Computed values

1. GaI₂ in #5, Br_I (site 2 of 2), 1/16 substitution: r²SCAN energy of substitution -0.45 eV
2. Ca₃Zn₂Ga₉ in #12, Zr_Ca (12-fold site), 1/6 substitution: PBEsol energy of substitution 0.54 eV
3. ordered MgS₀.₂₅Te₀.₇₅ in #25, As_S, 1/4 substitution: HSE06 (remark: doubtful: it includes the strain energy of another functional's geometry) energy of substitution 2.82 eV
4. IrSn₂ in #225, Co_Ir, 1/8 substitution: LDA (remark: doubtful: it includes the strain energy of another functional's geometry) energy of substitution 0.56 eV
5. Ti₆TaSiC₄ in #187, Sc_Ta, 1/4 substitution: PET-OMAD-S (machine-learned potential) energy of substitution 0.02 eV
6. GaAl3As3Sb in Amm2, Sn substituting for Al (next to 2 As and 2 Sb), 1 in 12: PBEsol energy of substitution 1.23 eV
7. TiPtS₄ in #164, Ta_Ti, 1/4 substitution: SCAN (remark: doubtful: it includes the strain energy of another functional's geometry) energy of substitution 1.06 eV
8. 2H delafossite AgAlO₂, Co_Al, 1/8 substitution: r²SCAN energy of substitution 4.72 eV
9. HfCo4Ag in F-43m, Cu substituting for Ag, 1 in 4: MACE-MPA-0 (machine-learned potential) energy of substitution -0.16 eV
10. ordered In₀.₂₅Ga₀.₇₅ in #99, Cd_In, 1/8 substitution: HSE06 energy of substitution 0.05 eV
11. TiTaRu2 in Cmmm, V substituting for Ti (site 2 of 2), 1 in 6: PET-MAD-S 1.6 (machine-learned potential) energy of substitution 1.30 eV
12. tetragonal FeSi₂, Ag_Si, 1/16 substitution: HSE06 energy of substitution 1.71 eV
13. fluorite-type AuAl₂, Ni_Au, 1/8 substitution: PBEsol energy of substitution 0.03 eV
14. 2H-ScCuO₂ in #194, Ir_Sc, 1/8 substitution: PBEsol energy of substitution 8.12 eV
15. HfZr₂SnSe₈ in #164, vanadium on the Hf site, 1/4 substitution: r2SCAN+D3(BJ) energy of substitution 2.76 eV
16. LaNiBi in #194, Pb_Bi, 1/12 substitution: PBEsol energy of substitution 0.74 eV